Calculated properties

We ran r2SCAN on HSE06 geometries on Si on Hf's site next to interstitial Li in monoclinic HfO2 [P21/c] (charge 0, spin 1/2, about C1 symmetry, nucleus: Si with 3 O at 1.64 to 1.67 Å and 1 Li at 2.36 Å, part of the defect and with the most spin) (remark: this charge is never the stable one) and found that its Voronoi atomic spin population ρ is 0.534 electrons.